We ran the study of a defect (r²SCAN, against HSE06's band edges, with one trapped carrier's self-interaction removed) on Be$_{Al}$ in Sr$_{8}$Al$_{12}$SnO$_{24}$ (Pm-3m) and found that its dopant formation energy ΔE$_{f}$ at E$_{F}$ = E$_{VBM}$ + E$_{g}$/2 is 1.32 eV. We ran the study of a defect (r²SCAN, against HSE06's band edges) on Ca on La's site in La3NbO7 (Pnma) and found that its dopant formation energy ΔE$_{f}$ at E$_{F}$ = E$_{VBM}$ + E$_{g}$/2 is 0.10 eV. We ran the study of a defect (r²SCAN, against HSE06's band edges, with one trapped carrier's self-interaction removed) on Sr$_{Ac}$ in Ac$_{2}$MgO$_{4}$ (I4/mmm) and found that its dopant formation energy ΔE$_{f}$ at E$_{F}$ = E$_{VBM}$ + E$_{g}$/2 is -0.30 eV. We ran the study of a defect (r²SCAN, against HSE06's band edges) on Be$_{Al}$ in Al$_{3}$S$_{4}$Cl (C2) and found that its dopant formation energy ΔE$_{f}$ at E$_{F}$ = E$_{VBM}$ + E$_{g}$/2 is 0.55 eV. We ran the study of a defect (r²SCAN+rVV10, against HSE06's band edges, with one trapped carrier's self-interaction removed) on Li$_{Zn}$ in BaZn$_{2}$O$_{3}$ (Cmc2$_{1}$) and found that its dopant formation energy ΔE$_{f}$ at E$_{F}$ = E$_{VBM}$ + E$_{g}$/2 is 0.18 eV. We ran the study of a defect (r²SCAN, against HSE06's band edges) on Na on Sr's site in Sr5Bi2SnO12 (P21/c) and found that its dopant formation energy ΔE$_{f}$ at E$_{F}$ = E$_{VBM}$ + E$_{g}$/2 is 1.51 eV. When Sb$_{Te}$ in Cs$_{2}$CuNbTe$_{4}$ (Fddd) is calculated with the study of a defect (r²SCAN, against HSE06's band edges, with one trapped carrier's self-interaction removed), the dopant formation energy ΔE$_{f}$ at E$_{F}$ = E$_{VBM}$ + E$_{g}$/2 is 1.09 eV. We ran the study of a defect (r²SCAN, against HSE06's band edges, with one trapped carrier's self-interaction removed) on Ga$_{Sn}$ in MgBeSn$_{2}$P$_{4}$ (I-4) and found that its dopant formation energy ΔE$_{f}$ at E$_{F}$ = E$_{VBM}$ + E$_{g}$/2 is 0.48 eV. When Sn$_{Sb}$ in CsSbSe$_{2}$ (P-1) is calculated with the study of a defect (r²SCAN+rVV10, against HSE06's band edges, with one trapped carrier's self-interaction removed), the dopant formation energy ΔE$_{f}$ at E$_{F}$ = E$_{VBM}$ + E$_{g}$/2 is 0.40 eV. We ran the study of a defect (r²SCAN+rVV10, against HSE06's band edges, with one trapped carrier's self-interaction removed) on Al$_{Ti}$ in Ti$_{3}$O$_{5}$(OH)$_{2}$ (Cm) and found that its dopant formation energy ΔE$_{f}$ at E$_{F}$ = E$_{VBM}$ + E$_{g}$/2 is 0.56 eV.